Calculated properties

r2SCAN+rVV10 predicts that Cs₃Ac₂NpTe₆ in C2/m has a magnetic moment of 0.3 μB per atom.
r2SCAN gives CaRhAl in Pbcm a permittivity at 633 nm (ε1) of -4.0 and a permittivity at 633 nm (ε2) of 15.
r2SCAN+rVV10 gives K₂Li₂TiSe₄ in I4̄2m an electron mass (in the ab plane) of 1.9 m_e and an electron mass (along c) of 4.8 m_e.
r2SCAN+rVV10 gives Ba(PF₆)₂ in P4̄m2 a mean Bader basin volume (Ba) of 23.9 Å³, a mean Bader basin volume (P) of 2.2 Å³ and a mean Bader basin volume (F) of 14.5 Å³.
r2SCAN predicts that YBi₃O₆ in R3̄ has an electron mass (in the ab plane) of 0.94 m_e and an electron mass (along c) of 2.0 m_e.
r2SCAN gives RbCa₂IO₆ in Pnnm a distance to the next valence band of 0.00 eV.
r2SCAN+rVV10 gives C₇H₈N₂OS in P2₁/c a nearest neighbours (H–N) of 1.04 Å, a nearest neighbours (C–H) of 1.08 Å, a nearest neighbours (C–O) of 1.23 Å, a nearest neighbours (C–N) of 1.31 Å and a nearest neighbours (C–S) of 1.72 Å.
r2SCAN+rVV10 predicts that Ba₂Bi₃Sb₂ in C2/m has a mean Bader basin volume (Ba) of 30.2 Å³, a mean Bader basin volume (Bi) of 37.7 Å³ and a mean Bader basin volume (Sb) of 39.6 Å³.
r2SCAN predicts that TiTaCr4 in F-43m (remark: metallic, and in good metals electrons carry most of the heat) has a bulk over shear modulus of 2.61, a longitudinal sound speed of 6.30 km/s, a transverse sound speed of 3.17 km/s, a mean sound speed of 3.56 km/s, a Debye temperature of 446 K and a minimum lattice thermal conductivity of 1.2 W/(m K).
r2SCAN gives Ta₆NiSn₂ in P6̄2m an electrons per atom (filled shells, Ta 5d) of 4.1, a band centre from the Fermi level (filled shells, Ta 5d) of -2.35 eV, an electrons per atom (filled shells, Ni 3d) of 8.6, a band centre from the Fermi level (filled shells, Ni 3d) of -3.19 eV, an electrons per atom (filled shells, Sn 5s) of 1.3 and a band centre from the Fermi level (filled shells, Sn 5s) of -8.82 eV.
r2SCAN+rVV10 gives Rb₃TlNp₃S₈ in R3̄m an electron effective mass of 19.00 electron masses.
HSE06 predicts that K₃NaCe₂O₆ in C2/m has a calculated band gap of 4.3 eV.